{"compound": "NiRu", "space_group": "R-3m", "system": "on the lattice of NiCu", "method": "r2SCAN meta-GGA", "DOS within ~0.2 eV of E_F [states/eV per atom]": 0.996, "⟨v_F⟩ [10⁵ m/s]": 4.616, "highest spin moment of any atom [μB]": 0.000}
{"compound": "ordered Ta0.2Nb0.8N", "space_group": "No. 166", "method": "GGA-PBE", "DOS within ~0.2 eV of E_F [states/eV per atom]": 0.458}
{"compound": "Ni3PtGe4", "space_group": "No. 6", "system": "+1% biaxial strain in the (100) plane, other dimensions held", "method": "GGA-PBE", "DOS within ~0.2 eV of E_F [states/eV per atom]": 0.374, "strain-induced change in total energy [meV atom⁻¹]": 2.565, "mean biaxial stress (tension positive) [GPa]": 2.652}
{"compound": "TaHfCo4Si4", "space_group": "No. 65", "method": "GGA-PBE", "DOS within ~0.2 eV of E_F [states/eV per atom]": 0.488}